Simulation summary

- Ge3Si (space group P-4m2), +4.5% uniaxial strain along [001], other dimensions held: MS2 E_strain 18.36 meV per atom, σ (uniaxial, tension positive) 5.895 GPa
- rock salt ScN, -1.2% biaxial strain in the (001) plane: r2SCAN meta-GGA E_strain 5.011 meV per atom, average in-plane stress (σ_xx + σ_yy)/2 (tensile > 0) -6.060 GPa
- LaSF (space group P4/nmm, #129), +1.5% biaxial strain in the (001) plane: DFT-LDA E_strain 4.063 meV per atom, average in-plane stress (σ_xx + σ_yy)/2 (tensile > 0) 2.318 GPa
- ordered Sc0.5In0.5N (space group P-4m2, #115), -1% biaxial strain in the (001) plane: PET-MAD-S 1.6 (machine-learned potential) E_strain 1.283 meV per atom, average in-plane stress (σ_xx + σ_yy)/2 (tensile > 0) -1.380 GPa
- CaCuO2 (calcium copper oxide) (space group P4/mmm, #123), +2% biaxial strain in the (100) plane: PET-OMat-S (machine-learned potential) E_strain 5.806 meV per atom, average in-plane stress (σ_xx + σ_yy)/2 (tensile > 0) 3.650 GPa
- Hf2Ge (space group I4/mcm), +1.2% biaxial strain in the (001) plane: PET-OMAD-S (machine-learned potential) E_strain 3.580 meV per atom, average in-plane stress (σ_xx + σ_yy)/2 (tensile > 0) 2.542 GPa
- AlBN2 (space group P-4m2, #115), +1.5% shear strain between [001] and [100]: PET-MAD-S 1.6+D3(BJ) (machine-learned potential) E_strain 1.303 meV per atom, shearing stress 3.475 GPa
- D022 VAl3, +3% uniaxial strain along [110]: PET-OMAD-S (machine-learned potential) E_strain 9.375 meV per atom, σ (uniaxial, tension positive) 6.910 GPa